First-principles data

Crystal	Space group	Case	Theory	Remark	Direct multiphonon capture cross-section at 300 K (electron capture at charge +1) [cm²]
C	Fd-3m, No. 227	antimony substitutional, total spin moment of 0 μB in the +1 charge state and 1 μB in the 0 charge state	r2SCAN + one-dimensional multiphonon theory with HSE06 coupling	one charge would lose its carrier to a band; the carrier changes its orbital on the way; depends on the cell's size; near or past the s-wave limit, so it only shows fast capture; such values missed their lab check badly, and real capture can be far faster	1.1e-13